Simulation summary

Within r2SCAN+rVV10, an S vacancy with added H near the interface of amorphous SiO2 on monolayer MoS2 (1.5 Å into the monolayer MoS2 from interface 1) (remark: one site in one model; a broken-symmetry spin state; not checked against measurements) is found to have an energy required to remove the H atom to a free neutral atom at fixed defect charge -1 of 2.79 eV and a H binding energy vs. the free atom, positive when bound, E_F at the 1L-MoS2 CBM of 2.79 eV.